DFT results

## amorphous HfO2 with 6.7 OH per nm², reaction O-H* + HfCl4 → O-HfCl3* + HCl at a full inhibitor layer of FC6H4NH2 (bound by FC6H4NH2 + OH* → C6H5NF* + H2O; 3.3 per nm²), 1.19 nm² cell
optB88-vdW//r²SCAN+rVV10 results
remark: not checked against measurements; one patch of a glass that a learned potential made
reaction energy (from the separated reactants to the separated products): -0.35 eV

## pristine TiN(100), reaction [C4H9S]* + Co(CO)3(NO) → [C4H9S]Co(CO)2(NO)* + CO at a full inhibitor layer of butanethiol (bound by BuSH → C4H9S* + ½ H2; 5.6 per nm²), 1.78 nm² cell
r²SCAN+rVV10 results
remark: not checked against measurements; other bonds change too; the reference layer relaxed to a lower form
reaction energy (from the separated reactants to the separated products): 2.20 eV

## clean W(110), reaction HfCl4 → HfCl3* + Cl* at a full inhibitor layer of pinacolborane (bound by HBpin → BC6H12O2* + ½ H2; 2.7 per nm²), 1.48 nm² cell
optB88-vdW//r²SCAN+rVV10 results
remark: not checked against measurements; the inhibitors move aside, over an unknown barrier
reaction energy (from the separated reactants to the adsorbed products): -0.24 eV

## amorphous MoO3 with 4.1 OH per nm² (a model of molybdenum's native oxide), carrying the product of Mo(MeCp)(CO)2(NO) → Mo(MeCp)(CO)(NO)* + CO, reaction Mo(MeCp)(CO)(NO)* + H2 → MoH(MeCp)(CO)(NO)* + H* (with that H on an atom that held the fragment, with further changes of bonds), 1.46 nm² cell
rev-vdW-DF2//r²SCAN+rVV10 results
remark: not checked against measurements; one patch of a glass that a learned potential made; other bonds change too; the precursor's own reaction is doubtful
reaction energy (from the separated reactants to the adsorbed products): -0.20 eV